Computed values

## 4H-SiC, Ir substitutional on Si, on the 2b site with 4 C neighbours at a mean 1.89 Å
HSE06 results
nearest-neighbour Ir–C distance, charge state +1: 1.96 angstrom
Ir displacement from the ideal lattice site, charge state +1: 0.02 angstrom
nearest-neighbour Ir–C distance, charge state 0: 1.99 angstrom
Ir displacement from the ideal lattice site, charge state 0: 0.03 angstrom
nearest-neighbour Ir–C distance, charge state -1: 2.01 angstrom
Ir displacement from the ideal lattice site, charge state -1: 0.02 angstrom

## cubic diamond (C), substitutional Ir impurity
HSE06 results
nearest-neighbour Ir–C distance, charge state +1: 1.82 angstrom
Ir displacement from the ideal lattice site, charge state +1: 0.02 angstrom
nearest-neighbour Ir–C distance, charge state 0: 1.83 angstrom
Ir displacement from the ideal lattice site, charge state 0: 0.10 angstrom
nearest-neighbour Ir–C distance, charge state -1: 1.82 angstrom
Ir displacement from the ideal lattice site, charge state -1: 0.25 angstrom